HSE06 predicts that InSnBi (F-43m) has an average DOS within approximately ±0.2 eV of the Fermi level of 0.574 states/eV per atom and a mean carrier speed at the Fermi energy of 10.72 10⁵ m/s.
optB88-vdW predicts that Zr5Co (P4/mmm) (sheared by +4.5% between the [100] and [001] axes) has an average DOS within approximately ±0.2 eV of the Fermi level of 1.140 states/eV per atom.
SCAN+rVV10 gives YAuSn (P63mc) an average DOS within approximately ±0.2 eV of the Fermi level of 0.187 states/eV per atom.
OFR2 predicts that NbWIr2 (Pmmm) has an average DOS within approximately ±0.2 eV of the Fermi level of 0.676 states/eV per atom and a mean carrier speed at the Fermi energy of 5.918 10⁵ m/s.
PBEsol predicts that V2BC (Amm2) has an average DOS within approximately ±0.2 eV of the Fermi level of 0.500 states/eV per atom, a mean carrier speed at the Fermi energy of 3.979 10⁵ m/s, a shear modulus (VRH average) of 227.5 GPa, a VRH Young's modulus of 551.5 GPa, a νH of 0.212 and a longitudinal acoustic velocity (polycrystalline average) of 10.07 km/s.
r2SCAN predicts that Ir2InPb (P4/mmm) (cell parameters taken from Ir2InGa) has an average DOS within approximately ±0.2 eV of the Fermi level of 0.290 states/eV per atom.
BEEF-vdW gives LaPdZn2Al (Imm2) an average DOS within approximately ±0.2 eV of the Fermi level of 0.710 states/eV per atom.
PBEsol gives La3AlC (Pm-3m) an average DOS within approximately ±0.2 eV of the Fermi level of 0.796 states/eV per atom, a directionally averaged bare plasma frequency of 3.049 eV and a ⟨ρλ⟩ (orientational average) of 20.45 10⁻¹⁶ Ω m².
rev-vdW-DF2 gives BaAgSn (P63/mmc) an average DOS within approximately ±0.2 eV of the Fermi level of 1.243 states/eV per atom.
BEEF-vdW gives MgTiZn2 (Fm-3m) an average DOS within approximately ±0.2 eV of the Fermi level of 0.580 states/eV per atom, a mean carrier speed at the Fermi energy of 3.155 10⁵ m/s, a directionally averaged bare plasma frequency of 3.390 eV and a ⟨ρλ⟩ (orientational average) of 18.25 10⁻¹⁶ Ω m².
PBEsol predicts that InGa2N2As (Imm2) (-0.75% biaxial strain in the (001) plane) has an average DOS within approximately ±0.2 eV of the Fermi level of 0.171 states/eV per atom, a total energy per atom referenced to zero strain of 0.772 meV/atom and an average in-plane stress (tensile positive) of -1.047 GPa.
PBEsol gives ScYPt2 (Amm2) an average DOS within approximately ±0.2 eV of the Fermi level of 0.709 states/eV per atom, a mean carrier speed at the Fermi energy of 4.146 10⁵ m/s, a shear modulus (VRH average) of 35.85 GPa, a VRH Young's modulus of 97.76 GPa, a directionally averaged bare plasma frequency of 4.550 eV and a ⟨ρλ⟩ (orientational average) of 12.11 10⁻¹⁶ Ω m².
WC gives ScNb2Al4 (I4/mmm) an average DOS within approximately ±0.2 eV of the Fermi level of 0.475 states/eV per atom.
r2SCAN predicts that Ga5N2PSbAs (Cm) has an average DOS within approximately ±0.2 eV of the Fermi level of 0.064 states/eV per atom.
r²SCAN-L predicts that VGa (Cmmm) has an average DOS within approximately ±0.2 eV of the Fermi level of 0.734 states/eV per atom and a mean carrier speed at the Fermi energy of 3.914 10⁵ m/s.
PBEsol gives CaCuAl (P-6m2) an average DOS within approximately ±0.2 eV of the Fermi level of 0.634 states/eV per atom, a mean carrier speed at the Fermi energy of 6.165 10⁵ m/s, a shear modulus (VRH average) of 22.20 GPa, a VRH Young's modulus of 58.22 GPa, a directionally averaged bare plasma frequency of 6.181 eV and an intraband plasma frequency ωp (E ∥ ab) of 6.354 eV.